First-principles data

When an adatom of W on the Se face on free-standing monolayer WSSe (Janus 2H) is calculated with rev-vdW-DF2 (remark: the same atoms are lower as another defect; its spin or shape changed in this method; such values missed their lab check), the transition level above valence band (+1/0) is 0.29 eV, the transition level below conduction band (+1/0) is 1.45 eV and the transition level relative to the vacuum level (+1/0) is -5.35 eV.
When Sn(Zn) in cubic ZnTe is calculated with G0W0@r²SCAN + r²SCAN+rVV10 relaxation energies (remark: spin-orbit coupling matters here, and is left out; not converged with the cell's size; not checked against measurements), the transition level above valence band (+2/+1) is 0.78 eV and the transition level above valence band (+1/0) is 1.08 eV.
When Sn(Bi) in Aurivillius-phase SrBi2Ta2O9 (Cmc2_1) is calculated with G0W0@r²SCAN + r²SCAN relaxation energies (remark: the host's gap is unsure; not converged with the cell's size; not checked against measurements), the transition level above valence band (+1/-1) is 2.49 eV.
We ran HSE06 on O at an interstitial site in low-density amorphous InGaZnO4, ρ = 5.53 g cm⁻³ (at a site where it rests at charge 0 as a peroxide ion, with O bonded to Zn at 1.98 Å, In at 2.17 Å, and O bonded to Ga at 1.99 Å, Zn at 2.05 Å, In at 2.57 Å) (remark: a learned potential made the glass; not checked against measurements, and a related check on crystals missed; one site in one model) and found that its transition level above valence band (0/-2) is 1.79 eV.
We ran DD-RSH-CAM on O(i) in hexagonal GaN (remark: a lower state may be missing; this method missed its lab check) and found that its transition level above valence band (+1/0) is 1.62 eV, its transition level below conduction band (+1/0) is 2.02 eV, its transition level above valence band (0/-2) is 3.19 eV and its transition level below conduction band (0/-2) is 0.44 eV.
We ran HSE06 on Cl(O) in YAG (Y3Al5O12) (Ia-3d) (remark: a lower state may be missing; a charge may not be stable; the host's gap may be too narrow; this method missed its lab check) and found that its transition level above valence band (+1/0) is 5.95 eV and its transition level below conduction band (+1/0) is 0.35 eV.
When W on Al's site in YAl3N4 (Cm) (an ordered alloy, on the 2a site with 4 N neighbours at a mean 1.96 Å) is calculated with HSE06 (remark: spin-orbit coupling matters here, and is left out; less sure for a partly filled d or f shell; a charge may not be stable; the host's gap may be too narrow), the transition level above valence band (+2/+1) is 2.62 eV and the transition level below conduction band (+2/+1) is 1.12 eV.
When substitutional defect As_Se in an unsupported 1T-ZrSe2 sheet one monolayer thick is calculated with r²SCAN+rVV10 (remark: such values missed their lab check), the transition level above valence band (+1/-1) is 0.04 eV, the transition level below conduction band (+1/-1) is 0.80 eV and the transition level relative to the vacuum level (+1/-1) is -5.94 eV.
We ran HSE06 on Si(i) in α-Al2O3 (R-3c) (remark: a lower state may be missing; the host's gap may be too narrow; this method missed its lab check) and found that its transition level above valence band (0/-2) is 7.04 eV, its transition level below conduction band (0/-2) is 1.07 eV, its transition level above valence band (-2/-4) is 7.71 eV and its transition level below conduction band (-2/-4) is 0.40 eV.
When an adatom of Hf on free-standing monolayer 2H-MoTe2 is calculated with r²SCAN+rVV10 (remark: the same atoms are lower as another defect; such values missed their lab check), the transition level above valence band (+1/0) is 0.73 eV, the transition level below conduction band (+1/0) is 0.45 eV, the transition level relative to the vacuum level (+1/0) is -4.35 eV, the transition level above valence band (0/-1) is 1.35 eV, the transition level below conduction band (0/-1) is -0.18 eV and the transition level relative to the vacuum level (0/-1) is -3.72 eV.
When Ag on Si's site in 4H-SiC (P63mc) (in its lowest form at each charge) is calculated with HSE06 (remark: the spin is unsure; not checked against measurements), the transition level above valence band (0/-1) is 1.48 eV, the pressure coefficient of the transition level's height above the valence band (0/-1) is 3 meV/GPa and the pressure coefficient of the transition level's depth below the conduction band (0/-1) is 0 meV/GPa.
We ran HSE06 on Ru(i) in C-type Y2O3 (remark: a lower state may be missing; less sure for a partly filled d or f shell; the host's gap may be too narrow; this method missed its lab check) and found that its transition level above valence band (0/-2) is 4.84 eV and its transition level below conduction band (0/-2) is 0.81 eV.
We ran r²SCAN with HSE06 band edges on Zn on Al's site in Al7BN8 (Cm) (an ordered alloy, on the 4b site with 4 N neighbours at a mean 1.90 Å) (remark: a charge may not be stable; the host's gap may be too narrow; this method missed its lab check) and found that its transition level above valence band (+3/+2) is 0.13 eV and its transition level below conduction band (+3/+2) is 4.96 eV.
When Cd_B in free-standing monolayer h-BN is calculated with r²SCAN+rVV10 + SOC (remark: such values missed their lab check), the transition level above valence band (+1/0) is -0.23 eV, the transition level relative to the vacuum level (+1/0) is -6.27 eV, the transition level above valence band (0/-1) is 1.89 eV and the transition level relative to the vacuum level (0/-1) is -4.15 eV.
We ran r²SCAN with HSE06 band edges on Er on Si's site in α-Si3N4 (P31c) (on the 6c site with 4 N neighbours at a mean 1.74 Å) (remark: a charge may not be stable; the host's gap may be too narrow; this method missed its lab check; 4f levels left out) and found that its transition level above valence band (+1/0) is 1.47 eV, its transition level below conduction band (+1/0) is 4.66 eV, its transition level above valence band (0/-1) is 1.51 eV and its transition level below conduction band (0/-1) is 4.62 eV.
When Zn(Al) in wurtzite AlN (global-minimum configuration found for each charge state) is calculated with DD-r²SCAN (remark: not checked against measurements), the transition level above valence band (0/-1) is 1.40 eV, the pressure coefficient of the transition level's height above the valence band (0/-1) is -1 meV/GPa and the pressure coefficient of the transition level's depth below the conduction band (0/-1) is 45 meV/GPa. Experiment gives AlN (wurtzite, P63mc) a defect level above the valence band of 740 meV (film, for Zn, acceptor, photoluminescence).